## α-quartz silica, (Hᵢ + N_O) complex, charge +1, spin 1/2, about C1 symmetry, nucleus: O with 2 Si at 1.61 to 1.62 Å, 3.26 Å from the atom with the most spin
DD-PBE0 on HSE06 geometries results
isotropic ¹⁷O hyperfine coupling a: -2.21 MHz
axial ¹⁷O hyperfine coupling b (A∥ = a + 2b): -0.94 MHz
quadrupole coupling eQVzz/h of ¹⁷O: -5.33 MHz
net spin on the atom (in its Voronoi cell): 0.004 electrons

## monoclinic hafnium oxide, point defect Fe_Hf, charge -1, spin 5/2, about C1 symmetry, nucleus: O with 3 Hf at 2.11 to 2.23 Å and 1 Fe at 2.20 Å, 2.2 Å from the atom with the most spin
hybrid DFT (HSE06) results
isotropic ¹⁷O hyperfine coupling a: -7.53 MHz
axial ¹⁷O hyperfine coupling b (A∥ = a + 2b): -2.56 MHz
quadrupole coupling eQVzz/h of ¹⁷O: -0.85 MHz
field-gradient asymmetry η: 0.50
net spin on the atom (in its Voronoi cell): 0.071 electrons
net s spin on the atom (in its PAW sphere): 0.005 electrons